Crystal  Symmetry  Case  Theory  Remark  Result
Ir6RuLa12  R-3, rhombohedral  -  r2SCAN meta-GGA  -  net moment 0.00 μB/atom
MoNbInO7  P-3, trigonal  (0001) facet  band alignment in G0W0 (on r2SCAN's bands)  -  ionisation energy by G0W0 10.63 eV; electron affinity by G0W0 at the most stable face 6.70 eV
TaMgBiO6  P42nm, tetragonal  -  r2SCAN meta-GGA  with spin-orbit coupling  energy above competing phases 51 meV/atom
Zr2Si  I4/mcm, tetragonal  (211) facet  r2SCAN+rVV10  -  surface energy 2.29 J/m2